First-principles data

Task: estimate the r2SCAN+rVV10 result for perovskite-phase BaTiO3 with La occupying 1 of the Ba sites and Ga occupying 1 of the Ti sites in 8 formula units (a single unstressed quasi-random cell) (remark: not checked against measurements).
Answer: E − 0.875 E(perovskite BaTiO3) − 0.125 E(perovskite LaGaO3) 21.8 meV per formula unit